Simulation summary

gaseous Zn(dmae), name: (2-dimethylaminoethoxo)zinc | binary-encounter-Bethe (BEB) theory on G0W0 levels//ωB97X-D3(BJ) (remark: not checked against measurements) | total cross section for ionization by electron impact at 8 eV 0.181 Å² | total cross section for ionization by electron impact at 10 eV 0.722 Å² | total cross section for ionization by electron impact at 12 eV 1.57 Å² | total cross section for ionization by electron impact at 15 eV 3.12 Å² | total cross section for ionization by electron impact at 20 eV 6.59 Å² | total cross section for ionization by electron impact at 30 eV 12.0 Å²
gaseous Cu(Me-amd)2, name: bis(N,N'-dimethylacetamidinato)copper | binary-encounter-Bethe (BEB) theory on G0W0 levels//ωB97X-D3(BJ) (remark: not checked against measurements) | total cross section for ionization by electron impact at 8 eV 0.258 Å² | total cross section for ionization by electron impact at 10 eV 1.21 Å² | total cross section for ionization by electron impact at 12 eV 2.73 Å² | total cross section for ionization by electron impact at 15 eV 5.89 Å² | total cross section for ionization by electron impact at 20 eV 13.3 Å² | total cross section for ionization by electron impact at 30 eV 24.1 Å²
gaseous Ni(EtCp)2, name: bis(ethylcyclopentadienyl)nickel | binary-encounter-Bethe (BEB) theory on G0W0 levels//ωB97X-D3(BJ) (remark: not checked against measurements) | total cross section for ionization by electron impact at 8 eV 0.248 Å² | total cross section for ionization by electron impact at 10 eV 1.33 Å² | total cross section for ionization by electron impact at 12 eV 2.83 Å² | total cross section for ionization by electron impact at 15 eV 6.93 Å² | total cross section for ionization by electron impact at 20 eV 15.0 Å² | total cross section for ionization by electron impact at 30 eV 27.1 Å²
gaseous SbH2(NiPr2), name: (diisopropylamido)dihydridoantimony | binary-encounter-Bethe (BEB) theory on Hartree-Fock orbitals with an ωB97M-V threshold (remark: not checked against measurements) | total cross section for ionization by electron impact at 8 eV 0.0556 Å² | total cross section for ionization by electron impact at 10 eV 0.625 Å² | total cross section for ionization by electron impact at 12 eV 1.44 Å² | total cross section for ionization by electron impact at 15 eV 3.61 Å² | total cross section for ionization by electron impact at 20 eV 8.78 Å² | total cross section for ionization by electron impact at 30 eV 16.3 Å²